DFT results

a-InGaZnO₄ (low density, 4.75 g/cc), O atom (neighbours Ga at 1.90 Å (which has 4 O), In at 2.10 Å (4 O), In at 2.11 Å (4 O); 2.5 Å from the defect) at an O vacancy holding one H (charge +1; as H on metal; the missing O was bonded to 2 In and 1 Ga; nearest metals Ga at 1.9 Å, In at 2.1 Å, In at 2.5 Å, Ga at 3.3 Å and In at 3.7 Å)
functional: LAK ΔSCF on r2SCAN geometries
remark: not checked against measurements; a learned potential made the glass; without the cell's charged background, about 0.2 eV higher per unit of positive charge
O 1s core-level shift (CLS) from the mean O binding energy in the pristine film: 0.56 eV